Crystal & Space group & Case & Functional & Remark & Electron effective mass m* [m0] & lab value \\
\hline
CuInSiTe4 & I-4 & - & r²SCAN & - & 0.25 & - \\
Kr & Fm-3m & at 6 GPa & revTPSS & - & 0.36 & Kr (solid, Fm-3m) at ambient pressure: electron mass = 0.5 m_e (from Wannier series of methyl iodide impurity, impurity absorption spectra) \\
rhombohedral Zr₂SnSrO₆ & #146 & - & SCAN & - & 2.14 & - \\
rhombohedral HfAlScMgO₆ & #146 & keeping the MgAlGaHfO₆ lattice & r2SCAN+rVV10 & doubtful & 1.84 & - \\
Mg3Al2SiO8 & Cm & +1% biaxial strain in the (010) plane & r²SCAN & - & 0.38 & - \\
tetragonal SiH₈ & #119 & external pressure of 1 GPa & DFT-LDA & - & 0.53 & - \\
hexagonal InB₂N₃ & #176 & external pressure of 3 GPa & r2SCAN+rVV10 & - & 0.28 & - \\
trigonal Ga₃Se₂S & #156 & -0.75% biaxial strain parallel to (0001) & rev-vdW-DF2 & - & 0.15 & - \\
orthorhombic Al₂PAs & #31 & -2.4% strain applied along the [010] axis & PBEsol+D3(BJ) & - & 0.32 & - \\
triclinic C₁₄H₁₂N₂S₄ & #2 & - & r²SCAN & doubtful & 2.20 & - \\
tetragonal AlNa₂H₅ & #123 & +3.6% equibiaxial strain in (110), other strain components zero & DFT-LDA & - & 0.42 & - \\
triclinic SnBi₂TeSe₄ & #1 & - & OFR2 & doubtful & 0.32 & - \\
monoclinic Pb₂LiRbS₃ & #8 & - & r²SCAN & doubtful: it relaxed to a cell whose proportions differ from the given one's by over 8% & 0.73 & - \\
KNaNb2O6 & Cm & - & r²SCAN & - & 0.57 & - \\
36H-SiC & P3m1 & - & r²SCAN & - & 0.49 & SiC (alpha, wurtzite, P63mc): electron mass = 0.6 m_e (300 K) \\
AlN & F-43m & +3% shear strain between [110] and [001] & HSE & doubtful & 0.36 & - \\
LaTaO4 & Cmc21 & +3% uniaxial strain along [100] & r2SCAN+rVV10 & - & 1.07 & - \\
rhombohedral AgCN & #160 & - & TASK & - & 0.62 & - \\
MgZn3SeTe3 & P3m1 & on the lattice of MgCd3SeTe3 & PBEsol+D3(BJ) & - & 0.06 & - \\
tetragonal AlMg₂LiSe₄ & #82 & - & GGA-PBEsol & - & 0.20 & - \\
rhombohedral Be₂BO₃H & #167 & - & DFT-LDA & - & 1.34 & - \\
tetragonal MgPbS₂ & #122 & - & r²SCAN & - & 0.51 & - \\
orthorhombic Rb₃CsP₂F₁₀ & #25 & - & GGA-PBEsol & - & 2.09 & - \\
Cs2CaMn2Te4 & C2/m & +0.8% biaxial strain in the (010) plane & r²SCAN & doubtful & 3.33 & - \\
monoclinic C₈H₂Cl₄O₄ & #12 & - & DFT-LDA & doubtful & 2.31 & - \\
monoclinic In₄SrBaO₈ & #6 & external pressure of 8 GPa & r²SCAN & - & 0.33 & - \\
monoclinic PbCaCl₄ & #12 & - & rSCAN & - & 0.95 & - \\
hexagonal SrCsSb & #194 & - & HSE12 & - & 0.36 & - \\
orthorhombic GeH₃Cl & #36 & keeping the SiH₃Cl lattice & TASK & - & 0.77 & - \\
rhombohedral Cu₃K₂RbP₂ & #166 & - & DFT-LDA & - & 0.41 & - \\
Mg2SiO4 & P-3m1 & -2.4% biaxial strain in the (0001) plane & MS2 & - & 0.41 & - \\
wurtzite AlAs & - & -2% strain applied along the [0001] axis & GGA-PBEsol & doubtful & 0.18 & unstrained AlAs (zincblende, F-43m): electron mass = 0.35 m_e (300 K) \\